Simulation summary

crystal, space group, system, theory, remark, result
β-silicon carbide, -, "carbon divacancy (V_C–V_C), 3C polytype, charge +1, spin 1/2, about Cs symmetry, nucleus: C with 4 Si at 1.87 to 1.90 Å, 1.87 Å from the atom with the most spin, mean of 2 alike, the higher in isotropic coupling's size of 2 such", DD-PBE0 on HSE06 geometries, -, isotropic ¹³C hyperfine coupling a 25.2 MHz; axial ¹³C hyperfine coupling b (A∥ = a + 2b) 5.67 MHz; net spin on the atom (in its Voronoi cell) 0.057 electrons
diamond (carbon), -, "As–vacancy pair (As_C–V_C), charge 0, spin 1/2, about C2h symmetry, nucleus: C with 4 C at 1.54 to 1.56 Å, 1.54 Å from the atom with the most spin, mean of 4 alike", HSE06, -, isotropic ¹³C hyperfine coupling a -6.00 MHz; axial ¹³C hyperfine coupling b (A∥ = a + 2b) 0.69 MHz; net spin on the atom (in its Voronoi cell) 0.000 electrons; net s spin on the atom (in its PAW sphere) -0.001 electrons; net p spin on the atom (in its PAW sphere) -0.002 electrons
alpha-quartz SiO2, P3221, "C on Si's site next to Ga on Si's site, charge 0, spin 1/2, about C1 symmetry, nucleus: C with 3 O at 1.23 to 1.31 Å, part of the defect, 2.56 Å from the atom with the most spin", HSE06, -, isotropic ¹³C hyperfine coupling a -0.01 MHz; axial ¹³C hyperfine coupling b (A∥ = a + 2b) 0.96 MHz; net spin on the atom (in its Voronoi cell) -0.001 electrons
orthorhombic hafnium oxide (HfO2), No. 29, "C substituting for O (C_O), charge +1, spin 1/2, on the O site with 4 Hf at a mean 2.18 Å, about C1 symmetry, nucleus: C with 1 O at 1.44 Å and 4 Hf at 2.22 to 2.51 Å, part of the defect and with the most spin", HSE06, the electron may be partly the host's own, isotropic ¹³C hyperfine coupling a 55.1 MHz; axial ¹³C hyperfine coupling b (A∥ = a + 2b) 63.2 MHz; net spin on the atom (in its Voronoi cell) 0.647 electrons; net s spin on the atom (in its PAW sphere) 0.019 electrons; net p spin on the atom (in its PAW sphere) 0.339 electrons